DFT results

We ran DFT-r2SCAN on the (131) surface of FePt5 (Cmmm) and found that its surface energy is 1.76 J/m².
When Ca$_{3}$LaCr$_{2}$Ti$_{2}$O$_{12}$ (Pm, No. 6) is calculated with r²SCAN+U, the magnetic moment is 0.00 μB per atom.